- Si(100)-(2×1), with one H on each dimer atom, reaction Si-H* + AlMe2Cl → Si-Me* + AlHMeCl (ligand's swap with surface hydrogen), 1.18 nm² cell: HSE06-D3(BJ)//r2SCAN+rVV10 (remark: not checked against measurements) adsorption energy before reaction (negative if bound) -0.71 eV, reaction energy (from the separated reactants to the separated products) 0.01 eV, reaction energy (from the separated reactants to the adsorbed products, before desorption) -0.64 eV, desorption energy of the gaseous product 0.65 eV
- hydroxylated monoclinic-phase HfO2(-111) at 2.3 terminal plus 2.3 bridging OH per nm², reaction O-SiH3* + H2O → O-SiH2(OH)* + H2 (co-reactant's ligand exchange; following O-H* + SiH3(NiPr2) → O-SiH3* + HNiPr2; the grafted Si is bonded to two O of the surface), simulation cell of area 1.31 nm²: r2SCAN+rVV10 (remark: not checked against measurements) adsorption energy before reaction (negative if bound) -1.43 eV, reaction energy (from the separated reactants to the separated products) -1.73 eV